monoclinic EuCO₃F (space group C2, #5)
functional: DFT-r2SCAN
depth of the other spin channel's band edge below the valence band maximum: 0.24 eV
spin splitting between the conduction band edges: 4.19 eV

cubic intermetallic MnNi₂Zn (space group Fm3̄m, #225)
functional: DFT-r2SCAN
plasma frequency: 6.41 eV
rms band velocity at the Fermi level: 8.63 ×10⁵ m/s
ρ_0 × λ: 11.3 ×10⁻¹⁶ Ω m²
spin polarisation of the current: 88 %